At the r²SCAN+rVV10 level, the reaction [C2H3O2]* + MoCl5 → Cl* + [C2H3O2]MoCl4* at a full inhibitor layer of acetic acid (bound by AcOH + OH* → C2H3O2* + H2O; 5.4 per nm²) on amorphous Al₂O₃ with 7.2 OH/nm² (A = 1.11 nm² per cell) (remark: an unconfirmed saddle; one patch of a glass that a learned potential made; other bonds change too; the reference layer relaxed to a lower form; the slab has a lower form) shows a q_Bader of the reacting Al atom at the transition state of 2.58 e, a q_Bader of the reacting O atom at the transition state of -1.27 e, a q_Bader of the reacting Mo atom at the transition state of 2.22 e and a q_Bader of the reacting Cl atom at the transition state of -0.77 e.